adsorbed cobalt cluster of 2 atoms on clean α-MoO3(010), most favorable adsorption geometry found, cluster unreacted with the surface
functional: HSE06+D3(BJ)//r2SCAN+rVV10
remark: the same calculation in r2SCAN+rVV10 missed its lab check; may include a change of the surface itself; an atom lies within the surface
binding energy per atom against free atoms (positive if bound): 3.13 eV

hexagonal GaN, gallium vacancy complexed with calcium at the gallium position, spin-polarized, total moment 1 μB at charge state +1 and 0 μB at charge state 0
functional: r2SCAN meta-GGA
remark: the same atoms are lower as another defect; this method missed its lab check
transition level above valence band (+1/0): 0.46 eV
transition level below conduction band (+1/0): 1.91 eV

alpha-Al2O3, interstitial hydrogen atom complexed with magnesium at the aluminum position, spin-polarized, total moment 2 μB at charge state +2 and 1 μB at charge state +1
functional: HISS
remark: it has rearranged away from the named sites; one charge is never the lowest (negative U); such values missed their lab check
emission width at 0 K (electron capture at charge +2): 0.80 eV

anatase TiO2 (I4_1/amd), nitrogen at the oxygen position complexed with magnesium at the titanium position, charge 0, spin 1/2, about Cs symmetry, nucleus: N with 1 O at 1.36 Å and 2 Ti at 1.95 to 2.02 Å, part of the defect and with the most spin
functional: DD-PBE0 on HSE06 geometries
isotropic ¹⁴N hyperfine coupling a: 21.3 MHz
axial ¹⁴N hyperfine coupling b (A∥ = a + 2b): 34.6 MHz
net spin on the atom (in its Voronoi cell): 0.655 electrons

amorphous phase of In-Ga-Zn-O with 5:1:3 cation stoichiometry, O atom (neighbours In at 2.05 Å (which has 5 O), Zn at 2.05 Å (4 O), Zn at 2.06 Å (4 O), In at 2.16 Å (5 O); 2.5 Å from the defect) at an O vacancy (charge +2; the missing O was bonded to 2 In and 2 Zn; nearest metals In at 2.3 Å, In at 2.5 Å, Zn at 2.5 Å, Zn at 2.7 Å and Zn at 2.8 Å)
functional: LAK on r2SCAN geometries
remark: such values missed their lab check; a learned potential made the glass; includes a lasting rearrangement of the glass
quadrupole coupling C_Q of ¹⁷O: 2.15 MHz
field-gradient asymmetry η: 0.50

elementary step CCHCH2O* + * → CCHCHO* + H* on Pt(111)
functional: harmonic transition-state theory on r2SCAN+rVV10//rev-vdW-DF2
remark: the same calculation in rev-vdW-DF2 missed its lab check on barriers
log10 of the forward rate constant in s⁻¹ (200 °C): 9.4
log10 of the forward rate constant in s⁻¹ (300 °C): 10.0
log10 of the forward rate constant in s⁻¹ (400 °C): 10.4
log10 of the backward rate constant in s⁻¹ (300 °C, per site at unit coverages): 2.3

reaction AlCpI* → AlI* + (Cp)* on Al-terminated D023-ZrAl3(110)
functional: rev-vdW-DF2
remark: this method puts whole depositions too far uphill
reaction energy (each species adsorbed separately): 0.25 eV

amorphous phase of In-Ga-Zn-O with 3:1:1 cation stoichiometry, O atom (bonded to 4 In; 3.74 Å from the defect) at an O vacancy with one H 2.7 Å away (charge -1; as H on metal; the missing O was bonded to 4 In; the metals nearest to the vacant site are In at 1.9 Å, In at 2.3 Å, In at 2.6 Å, In at 2.7 Å and In at 2.8 Å)
functional: LAK on r2SCAN geometries
remark: such values missed their lab check; a learned potential made the glass; it may ionize in a larger cell; metals trap two of the electrons, and in HSE06 such forms are almost never as stable as charge +1
quadrupole coupling C_Q of ¹⁷O: -2.09 MHz

gas-phase ion-pair formation e⁻ + SnEt4 → SnEt3⁺ + C2H5⁻ + e⁻
functional: CCSD(T)//ωB97X-D3(BJ)
remark: not checked against measurements
thermochemical threshold energy at 0 K: 9.21 eV

interstitial La in amorphous ZrSiO4, EF at midgap
functional: r2SCAN meta-GGA
remark: not checked against measurements; a learned potential made the glass
most stable charge state: 3 e

monoclinic ZrO2 (P21/c), Pd on Zr's site, net spin 1 μB at charge -1 and 0 μB at charge -2, in a metastable form at charge -2
functional: DD-r2SCAN
remark: a lower electronic state was found; such values missed their lab check
emission width at 0 K (electron capture at charge -1): 0.55 eV

polar orthorhombic (Pca21) HfO2 with Al on 6.25% of the cation sites, Gd on 6.25% of the cation sites and compensating vacancies on 3.12% of the O sites, stress-free, one quasi-random Hf28Al2Gd2O62 cell
functional: r2SCAN meta-GGA
remark: the polar phase is strongly distorted; the cell is held, and may deform if free
mean static permittivity (at fixed strain): 27.4
static permittivity along the long axis a (at fixed strain): 19.5
static permittivity along b (at fixed strain): 30.1
static permittivity along the polar axis c (at fixed strain): 32.6

amorphous Al2O3 on an amorphous InGaZnO4 substrate, O atom (bonded to 1 H at 0.98 Å and 2 In at 2.11 to 2.20 Å; bonded to the added H; 4.1 Å into the amorphous InGaZnO4 from the interface) at C on O's site with added H (charge +7; 2.8 Å into the amorphous InGaZnO4 from the interface) in a stack
functional: r2SCAN ΔSCF on HSE06 geometries
remark: atoms' shifts narrowly missed their lab check; one small model of the interface; includes a wider rearrangement of the stack; an unsure alignment; atoms move off their sites
core-level O 1s binding-energy shift (relative to the mean line inside the amorphous InGaZnO4 without the defect): 2.08 eV

polar o-phase (Pca21) Hf0.5Zr0.5O2 (101) film with 8 layers of metal ions and vacuum on both sides, c-axis polarization, alternating hafnium and zirconium planes, uptake of 1 H2O per face, negative face gaining 1 H⁺ from the positive face, both per 37 Å² cell
functional: one-shot HSE06 on r2SCAN+rVV10 orbitals and geometries
remark: not checked against measurements; the bare film is only metastable
energy change from the bare film (per cell, taking up H2O, negative if favorable): -4.376 eV

the first transition state in the aqueous oxidation of the Si-Sb bond of Si(OH)3-SbH2 (a cluster model of antimony-doped silicon) by H2O2, 3 further explicit waters, etchant at 1 mol/L, multistep oxidation; at this point: Si-O forms and H transfer
functional: ωB97M-V/SMD//B3LYP-D4
Si-Sb Wiberg bond order (bond to the leaving group): 0.85
intrinsic atomic orbital charge on the central Si: 1.52 e
intrinsic atomic orbital charge on the leaving Sb: 0.07 e
Si-O Wiberg bond order (forming bond): 0.37

amorphous phase of In-Ga-Zn-O with 1:1:2 cation stoichiometry, O atom (bonded to 2 Ga and 1 Zn; 3.74 Å from the defect) at interstitial H (charge -1; as H on metal; nearest metals Ga at 1.6 Å, In at 2.2 Å, Zn at 2.6 Å, Zn at 2.7 Å and Ga at 3.6 Å)
functional: HSE06 on r2SCAN geometries
remark: such values missed their lab check; a learned potential made the glass; usually not the lowest form at this charge; includes a lasting rearrangement of the glass
quadrupole coupling C_Q of ¹⁷O: 4.26 MHz